With the learned potential PET-MAD, at its own relaxed structure and not DFT's, we obtain for TiSrTeO5 (P21/c) a mean atomic volume of the MLFF-optimized structure of 15.24 Å^3/atom, a ML-potential energy of formation for structures optimised with the same potential of -2.483 eV per atom and a ΔE_MLIP vs. competing phases (all phases MLIP-relaxed) of 90 meV atom⁻¹.
Calculations on Zn2TeS (I-42d) with r²SCAN+rVV10 yield a calculated density of 5.16 g cm⁻³, an energy above the convex hull of competing phases of 37 meV atom⁻¹ and an atomization energy per atom of 2.95 eV per atom.